Simulation summary

Within DFT-r2SCAN, the (100) surface plane of SnRh2LaGe (P4/nmm) (SnRh2LaGe-terminated, with SnRh2LaGe beneath) is found to have a mean in-plane tensile surface stress of 1.7 N/m. Within DFT-r2SCAN, the (110) surface plane of PrSiP3 (Pna2_1) (Pr-terminated, with P, Pr, SiP, SiP2, P, Si, 4 P, P and PrP2 beneath) (remark: 4f levels left out) is found to have a mean in-plane tensile surface stress of 0.9 N/m. Within DFT-r2SCAN, the (110) surface plane of Rh5Mg2GeB2 (P4/mbm) (terminated by half a plane of Ge, with MgRh2 beneath) is found to have a mean in-plane tensile surface stress of 1.7 N/m. Within r2SCAN+rVV10, the (11-20) surface plane of In4CdAs4Se (R3m) (In4CdAs4Se-terminated, with In4CdAs4Se beneath) is found to have a mean in-plane tensile surface stress of 0.5 N/m. Within DFT-r2SCAN, the (101) surface plane of tetragonal zircon bismuth vanadate (I4_1/amd) (Bi-terminated, with 2 O beneath) is found to have a mean in-plane tensile surface stress of 0.6 N/m. The (010) surface plane of C12H12BIN8Pb (P-1) (I-terminated, with N beneath) was studied in r2SCAN+rVV10, where its mean in-plane tensile surface stress equals -0.2 N/m. The (0001) surface plane of Zr2N2Se (P6_3/mmc) (terminated by half a plane of Se, with Zr beneath) was studied in DFT-r2SCAN, where its mean in-plane tensile surface stress equals 0.1 N/m. The (10-10) surface plane of Nb3TiS6 (P6_322) (terminated by half a plane of Nb2S4, with TiNb2S4 beneath) was studied in DFT-r2SCAN, where its mean in-plane tensile surface stress equals 1.3 N/m. The (100) surface of Ca3Mn2O7 (Cmc21) (ending in O over Ca) was studied in r2SCAN+U, where its mean in-plane tensile surface stress equals 1.5 N/m. Within DFT-r2SCAN, the (001) surface plane of FeMnCaP2 (I-4m2) (terminated by half a plane of Ca, with P beneath) is found to have a mean in-plane tensile surface stress of 0.4 N/m. Within DFT-r2SCAN, the (100) surface plane of Ru4Si3 (Pnma) (terminated by Ru (out of Ru3Si), with Ru (out of Ru3Si), Si, half a plane of Ru2Si2, Ru2Si (out of Ru3Si), Ru2Si (out of Ru3Si) and Si beneath) is found to have a mean in-plane tensile surface stress of 2.8 N/m. Within r2SCAN+rVV10, the (001) surface plane of tin monosulfide (Cmcm) (SnS-terminated, with SnS beneath) is found to have a mean in-plane tensile surface stress of 0.0 N/m. Within r2SCAN+rVV10, the (20-1) surface plane of SnY2Se4 (C2/m) (Se-terminated, with Y beneath) is found to have a mean in-plane tensile surface stress of 0.6 N/m. Within DFT-r2SCAN, the (101) surface plane of ThCr2Si2-type Ir2TbSi2 (terminated by half a plane of Tb, with Ir beneath) is found to have a mean in-plane tensile surface stress of 0.6 N/m. Within DFT-r2SCAN, the (101) surface plane of Fe2LaSi2 (I4/mmm) (Si-terminated, with Fe beneath) is found to have a mean in-plane tensile surface stress of 0.1 N/m. Within DFT-r2SCAN, the (10-10) surface of TaZn2 (P63/mmc) (ending in half a plane of Zn over 2 Zn and Ta2Zn) is found to have a mean in-plane tensile surface stress of 2.1 N/m.